Simulation summary

r2SCAN meta-GGA predicts that a (10-10)-oriented surface of Mn2AlO6 (P-31m) (16.3 Å film) has a surface energy σ of 2.06 J m-2.

PET-MAD-S 1.6 (machine-learned potential) predicts that a (110)-oriented surface of RhAuGa3 (C2/m) (4.4 Å film) (remark: doubtful: the cells may differ in a second way, such as a distortion that only some of them made, so their differences needn't come from the stated change) has a surface energy σ of 0.96 J m-2.

DFT (PBEsol) gives a (100)-oriented surface of ordered In0.75Al0.25Sb (C2/m) (14.0 Å film) (remark: doubtful: the cells may differ in a second way, such as a distortion that only some of them made, so their differences needn't come from the stated change) a surface energy σ of 0.42 J m-2.

DFT-LDA gives a (100)-oriented surface of ordered Sb2Se1.5Te1.5 (Immm) (8.5 Å film) (remark: doubtful: it includes the strain energy of another functional's geometry) a surface energy σ of 0.41 J m-2.

SOGGA gives the (100) surface of Hf5RhSb2 (I4/mcm) (10.9 Å film) (remark: doubtful: it includes the strain energy of another functional's geometry) a surface energy σ of 1.58 J m-2.

PET-OMat-S (machine-learned potential) predicts that a (100)-oriented surface of CaNi4Sb2 (P42/mnm) (11.3 Å film) has a surface energy σ of 0.81 J m-2.

HSE06 hybrid DFT predicts that the (11-20) surface of ZnGaAsS (R3m) (5.9 Å film) has a surface energy σ of 0.59 J m-2.

optB88-vdW gives a (001)-oriented surface of Ru5AuGa6 (Immm) (12.7 Å film) (remark: doubtful: it includes the strain energy of another functional's geometry) a surface energy σ of 1.69 J m-2.